Calculated properties

| Formula | Symmetry | System | Functional | Mean linear thermal expansion from 300 K to 1600 K in dynamics under a potential corrected by DFT [10⁻⁶/K] |
|---|---|---|---|---|
| CaZrN2 | I41/amd | temperature: 1600 | PET-MAD corrected by r²SCAN, by classical dynamics | 9.1 |